Computed values

MnO(OH)⁻(g) → MnO⁻(g) + OH(g) by ωB97M-V//ωB97X-D3(BJ) (remark: not checked against measurements) => ΔE of dissociation at 0 K 4.22 eV
borosilicate glass (Si₃₀B₈O₇₂ model, Si:B = 15:4), reaction Si-O + H2O → Si-OH + H-O of one molecule with one Si-O bond, at one 1.63 Å bond picked for a low transition state and for a low product, with the attacked Si bonded to 4 O, and the leaving O to 1 B and 1 Si at an angle of 137° to the bond by transition-state theory on r²SCAN+rVV10 (remark: not checked against measurements; the glass is a bond-switching model; no tunnelling or back reaction) => base-10 logarithm of the ZPE-inclusive rate prefactor in s⁻¹ at 900 °C 11.9